## β-Ga2O3 (C2/m) containing Cl_O defects at 9.5×10²⁰ cm⁻³ (1.67% of all O sites), periodic array of neutral dopants, site beside 3 Ga (1 of them tetrahedral), at the undoped r2SCAN lattice, no spin-orbit coupling
r2SCAN results
remark: the same calculation in HSE06 missed its lab check
optical (conductivity) effective mass of electrons in the a direction (undoped host, RBA, same carrier density): 0.436 m0
optical mass for E ∥ b in the rigid-band model of the undoped crystal at matched electron density: 0.424 m0
rigid-band electron optical mass normal to the (001) plane of the dopant-free host at the same carrier concentration: 0.417 m0